Calculated properties

crystal & case & functional & remark & change on doping in the vacuum-level step (polarization's positive face minus polarization's negative face) [eV] \\
\hline
unsupported 6-cation-layer (001) slab cleaved from ferroelectric o-ZrO$_{2}$ (Pca21) & polar axis c, 1×2 cell, with 2 × (OH⁻ added on the positive face and H⁺ added on the negative face), doped with 1 Ti for Zr per 53 Å² cell, dopants in the outermost cation layer at the polarization's negative face & LDA on r2SCAN+rVV10 geometries & not checked against measurements; sensitive to the arrangement of H & -0.02 \\
unsupported 6-cation-layer (001) slab cleaved from ferroelectric o-Hf$_{0.5}$Zr$_{0.5}$O$_{2}$ (Pca21) & polar axis c, Hf and Zr in alternate planes, 1×2 cell, with 2 × (OH⁻ added on the positive face and H⁺ added on the negative face), doped with 1 Sr for Hf and 1 O vacancy per 53 Å² cell, dopants in the outermost cation layer at the polarization's negative face & r2SCAN+rVV10 & not checked against measurements; sensitive to the arrangement of H & -0.75 \\
unsupported 6-cation-layer (001) slab cleaved from ferroelectric o-ZrO$_{2}$ (Pca21) & polar axis c, 1×2 cell, with 2 × (OH⁻ added on the positive face and H⁺ added on the negative face), doped with 1 Si for Zr per 53 Å² cell, dopants in the outermost cation layer at the polarization's negative face & r2SCAN on r2SCAN+rVV10 geometries & not checked against measurements; sensitive to the arrangement of H & -0.96 \\
a free-standing (001) film of 6 cation layers cut from polar orthorhombic (Pca21) Hf0.5Zr0.5O2 & polar axis c, Hf and Zr in alternate planes, 1×2 cell, with 2 × (OH⁻ added on the positive face and H⁺ added on the negative face), doped with 1 Si for Hf per 53 Å² cell, dopants in the outermost cation layer at the polarization's positive face & r2SCAN+rVV10 & not checked against measurements; sensitive to the arrangement of H & -0.15 \\